Calculated properties

With PBEsol on HSE06 geometries, we obtain for F on the O site adjacent to N on the O site in c-In2O3 (charge +1, spin 1/2, about C1 symmetry, nucleus: In with 5 O at 2.09 to 2.21 Å and 1 N at 2.54 Å, 2.54 Å from the atom with the most spin) (remark: the sign means little, as η is near 1) a quadrupolar coupling constant C_Q of ¹¹⁵In of -112 MHz.

Calculations on Li on the Zn site adjacent to the O vacancy in monoclinic InGaZnO4 (P2/m, #10) (Ga and Zn ordered in rows, charge 0, spin 1/2, on the O site with 3 In and 1 Zn at a mean 2.12 Å, about Cs symmetry, nucleus: In with 5 O at 2.13 to 2.21 Å, 3.38 Å from the atom with the most spin, mean of 2 alike) with PBEsol on HSE06 geometries (remark: this charge is never the stable one) yield a quadrupolar coupling constant C_Q of ¹¹⁵In of 217 MHz and an integrated spin magnetization in the atom's Voronoi volume of 0.112 electrons.